KTaO3 (Pm-3m) by LDA => total (electronic + ionic) dielectric constant 195 [measured: static permittivity 242 (cubic perovskite)]